First-principles data

r²SCAN on HSE06 geometries predicts that C_i–Sb_Si in Si (charge 0, spin 1/2, about Cs symmetry, nucleus: Si with 4 Si at 2.34 to 2.36 Å, 5.69 Å from the atom with the most spin, mean of 2 alike) (remark: the isotropic part lacks core polarization) has a ²⁹Si isotropic hf coupling (Axx + Ayy + Azz)/3 of -13.1 MHz and a b(²⁹Si) (A∥ = a + 2b) of -0.99 MHz.